Computed values

[DFT-LDA] t-phase ZrO₂ (space group P42/nmc) with 6.25 cation% Ge, epitaxially strained to the (111) plane of the polar phase at -3% biaxial strain, in its own lowest-energy orientation, single Zr₃₀Ge₂O₆₄ SQS (remark: not checked against measurements): mean optical dielectric constant = 5.43
[DFT-LDA] Gd,Si-codoped m-ZrO₂ (P21/c), 6.25% Gd and 3.12% Si per cation site, compensating V_O on 1.56% of O sites, 0 GPa, Zr₂₉Gd₂SiO₆₃ quasirandom supercell, single configuration (remark: not checked against measurements): mean optical dielectric constant = 5.14